Calculated properties

| formula | functional | result |
|---|---|---|
| film of CaPtO3(110) [Cmcm] on Cs2PtCl6(110) [Fm-3m] | r²SCAN+rVV10 with HSE06 band edges | valence offset (film less substrate) 1.45 eV; conduction offset (film less substrate) 1.41 eV |
| Ta(110) [Im-3m]/SeO2(100) [P42/mbc] junction | r²SCAN+rVV10 | shortest distance across 1.90 Å; interface dipole -0.88 eV |
| HoMg(111) [Pm-3m]/InSe(0001) [P63/mmc] junction | r²SCAN+rVV10 | shortest distance across 2.54 Å; interface dipole -2.54 eV |
| β-Al1.5In0.5O3/β-Ga2O3 on β-Al1.5In0.5O3(001) | a dielectric-dependent hybrid + SOC | electron barrier from the first layer into the second -0.811 eV; calculated first layer's gap 6.105 eV; calculated second layer's gap 5.037 eV |